wolframite indium orthotantalate in P2/c, #13, Y substitutional on In (Y_In), 1 in every 4 substituted | r2SCAN | energy of substitution: -5.34 eV
triclinic Sr7Ca3 in P-1, #2, (001) surface, film thickness 10.2 Å | HSE06 | work function: 2.73 eV